Computed values

Task: estimate the hybrid DFT (HSE06) result for AgGaSTe (I212121).
Answer: theoretical min. direct gap 1.555 eV and directional harmonic mean hole mass ⟨1/m<sub>h</sub>*⟩⁻¹ 0.297 m0

Task: estimate the TASK result for GaIrNbLi (F-43m, No. 216).
Answer: theoretical min. direct gap 1.575 eV

Task: estimate the DFT-PBEsol result for Sr<sub>2</sub>NH (strontium nitride hydride) (P-3m1, No. 164) (in the unit cell of Ba<sub>2</sub>NH).
Answer: theoretical min. direct gap 1.813 eV

Q: What does hybrid DFT (HSE06) give for GeSiO4 (Cmmm) (+3% shear strain between [001] and [100])?
A: The theoretical min. direct gap is 5.252 eV.